* trigonal ordered In$_{0.25}$Ga$_{0.75}$S (P3m1, #156): HSE06@PBE theoretical band gap 2.1 eV
* AlN (aluminum nitride), on the lattice of GaN: PBEsol0 theoretical band gap 5.3 eV [measured: unstrained AlN (wurtzite, P63mc): band gap 6.2 eV (298 K)]